r2SCAN+D4 gives rhombohedral Ga2S3 [R-3m, no. 166] a rigidity modulus of 26 GPa and a modulus of elasticity of 65 GPa. r2SCAN+D4 predicts that Ta2NbSe2S4 [Cm] has a rigidity modulus of 27 GPa and a modulus of elasticity of 67 GPa. r2SCAN+rVV10 predicts that tetragonal ordered Sn0.75Ge0.25 [P-4m2, no. 115] has a rigidity modulus of 29 GPa and a modulus of elasticity of 72 GPa. r2SCAN meta-GGA gives AgPt8Sn7S8 [P1] a rigidity modulus of 53 GPa and a modulus of elasticity of 138 GPa. r2SCAN+rVV10 predicts that trigonal LiRhTe2 [P-3m1, no. 164] has a rigidity modulus of 32 GPa and a modulus of elasticity of 79 GPa. r2SCAN+rVV10 predicts that triclinic Ag4Zn3Al2 [P-1, no. 2] has a rigidity modulus of 47 GPa and a modulus of elasticity of 123 GPa. r2SCAN meta-GGA gives CsCl-type LiAg [Pm-3m] a rigidity modulus of 13 GPa and a modulus of elasticity of 37 GPa. r2SCAN meta-GGA gives rhombohedral CdAlPSe [R3m, no. 160] a rigidity modulus of 31 GPa and a modulus of elasticity of 80 GPa. r2SCAN+rVV10 predicts that tetragonal BaGaBi2 [I4/mmm, no. 139] has a rigidity modulus of 11 GPa and a modulus of elasticity of 30 GPa. r2SCAN meta-GGA gives bcc Cr a rigidity modulus of 122 GPa and a modulus of elasticity of 265 GPa. When it is measured, the shear modulus is 115 GPa (bcc, polycrystal) and the Young's modulus is 279 GPa (293 K). r2SCAN meta-GGA predicts that trigonal Ti4TaGe3 [P-31m, no. 162] has a rigidity modulus of 80 GPa and a modulus of elasticity of 204 GPa. r2SCAN meta-GGA gives triclinic Zn16TaSi15O48 [P1, no. 1] a rigidity modulus of 49 GPa and a modulus of elasticity of 123 GPa. r2SCAN meta-GGA predicts that orthorhombic La2WO6 [Pmn21, no. 31] has a rigidity modulus of 49 GPa and a modulus of elasticity of 131 GPa. r2SCAN+rVV10 predicts that monoclinic SrPbO2 [P21/m, no. 11] has a rigidity modulus of 37 GPa and a modulus of elasticity of 95 GPa. r2SCAN+U predicts that Y4NiMn3O12 [P-1] has a rigidity modulus of 81 GPa and a modulus of elasticity of 212 GPa. r2SCAN meta-GGA predicts that monoclinic Ca7PdSn16O32 [Cm, no. 8] has a rigidity modulus of 38 GPa and a modulus of elasticity of 97 GPa. r2SCAN meta-GGA gives cubic Mn3Co4Ge [Im-3m, no. 229] a rigidity modulus of 117 GPa and a modulus of elasticity of 297 GPa. r2SCAN+rVV10 predicts that orthorhombic Al5As3S3 [Pmm2, no. 25] has a rigidity modulus of 30 GPa and a modulus of elasticity of 75 GPa. r2SCAN meta-GGA predicts that monoclinic Na2Nb4O11 [Cc, no. 9] has a rigidity modulus of 54 GPa and a modulus of elasticity of 143 GPa. r2SCAN meta-GGA gives CuIn12V3O28 [Imm2] a rigidity modulus of 75 GPa and a modulus of elasticity of 195 GPa. r2SCAN meta-GGA gives tetragonal Ta3Ge [P42/n, no. 86] a rigidity modulus of 83 GPa and a modulus of elasticity of 220 GPa. r2SCAN+rVV10 gives PtIn7Se20 [P1] a rigidity modulus of 11 GPa and a modulus of elasticity of 27 GPa. r2SCAN meta-GGA gives hexagonal Zr5Sb4 [P63/mcm, no. 193] a rigidity modulus of 51 GPa and a modulus of elasticity of 134 GPa. r2SCAN meta-GGA gives orthorhombic W15RhC16 [Fmm2, no. 42] a rigidity modulus of 285 GPa and a modulus of elasticity of 690 GPa.